DFT results

Ca3Ni7Ge2 (space group R-3m)
functional: GGA-PBEsol
bulk modulus: 109 GPa

Au3SnSr2Zn4 (space group #115)
functional: PET-OMat-S (machine-learned potential)
bulk modulus: 59 GPa

Ag6Al4CuNi5 (space group #42)
functional: EAM (force field)
bulk modulus: 114 GPa

AsLaZr (space group #129)
functional: PET-MAD-S 1.6 (machine-learned potential)
bulk modulus: 63 GPa

MgO3V (space group #63)
functional: MACE-MPA-0+D3(BJ) (machine-learned potential)
bulk modulus: 105 GPa

BiSeCl (space group P21/m)
functional: HSE06+D3(BJ)
bulk modulus: 26 GPa

AuPSr (space group #47)
functional: GGA-PBEsol
bulk modulus: 72 GPa

Co2Fe2NiPt (space group #164)
functional: EAM (force field)
bulk modulus: 215 GPa

B3C5Ce4 (space group #25)
functional: SevenNet-0 (machine-learned potential)
bulk modulus: 130 GPa

AgCu4Zn5 (space group #123)
functional: GGA-PBEsol
bulk modulus: 130 GPa

Ge2MnNiSr (space group #119)
functional: GGA-PBEsol
bulk modulus: 74 GPa

Ni3AgCu4 (space group Pmm2)
functional: GGA-PBEsol
bulk modulus: 180 GPa

CHf5N4 (space group #12)
functional: MACE-MPA-0 (machine-learned potential)
bulk modulus: 279 GPa

Ti4Fe5Ga (space group P4/mmm)
functional: PET-OMat-S (machine-learned potential)
bulk modulus: 176 GPa

Sc2IrPt3 (space group R-3m)
functional: r²SCAN
bulk modulus: 206 GPa

MgTaIr2 (space group P4/mmm)
functional: PET-OMAD-S (machine-learned potential)
bulk modulus: 172 GPa

MnRuCoSn (space group F-43m)
functional: r²SCAN
bulk modulus: 168 GPa

HfPt2S3Se3 (space group #8)
functional: MACE-MPA-0+D3(BJ) (machine-learned potential)
bulk modulus: 46 GPa

Br5Cs2In (space group #107)
functional: HSE
bulk modulus: 8 GPa

HfVO4 (space group P2/c)
functional: MACE-MPA-0 (machine-learned potential)
bulk modulus: 161 GPa

Cr2VW (space group #225)
functional: GGA-PBEsol
bulk modulus: 273 GPa

Al3Ga2Zr (space group #15)
functional: PET-MAD-S 1.6 (machine-learned potential)
bulk modulus: 91 GPa

Cr7Ge2MnSi2W4 (space group #42)
functional: MACE-MPA-0 (machine-learned potential)
bulk modulus: 168 GPa

As4BeGeSiZn (space group #5)
functional: PET-MAD-S 1.6 (machine-learned potential)
bulk modulus: 70 GPa

CsNa2Se4Ta (space group #121)
functional: GGA-PBEsol
bulk modulus: 19 GPa

MnSe4Sn (space group #12)
functional: rVV10
bulk modulus: 39 GPa

Al3Mg3PdSn2 (space group #189)
functional: HSE
bulk modulus: 68 GPa

Mg6SSe5 (space group #12)
functional: GAM
bulk modulus: 55 GPa

Hf2PbPt (space group #123)
functional: r²SCAN
bulk modulus: 140 GPa

PdSn2 (space group #225)
functional: PET-MAD-S 1.6 (machine-learned potential)
bulk modulus: 80 GPa

SrNi4O8 (space group R-3m)
functional: PET-OMat-S (machine-learned potential)
remark: doubtful: the cell is unstable against strain in DFT
bulk modulus: 85 GPa

Ni3InAl2 (space group P4/mmm)
functional: GGA-PBEsol
bulk modulus: 158 GPa